Calculated properties

manganese occupying aluminum sites at a Σ7 (321)/[-111] symmetrical tilt boundary in NiAl with the CsCl structure, boundary loaded with 3.26 solute atoms per nm² by r2SCAN => d_min(Mn-Ni) 2.47 Å, d_min(Mn-Al) 2.67 Å, q_Bader(Mn solute) 0.63 e, grain boundary expansion relative to the clean boundary, measured along the boundary normal 0.01 Å, moment on the Mn solute atom 3.82 Bohr magnetons